DFT results

At the r2SCAN+SOC level, phi-AgIn2 (space group I4/mcm) (+1.5% uniaxial strain along [001]) shows a mean density of states in a window of roughly ±0.2 eV centred on E_F of 0.374 states/eV per atom.